With r²SCAN, we obtain for Cu3 La2 Pt1 Sn4 (P-4m2) a density ρ of 8.65 g cm⁻³.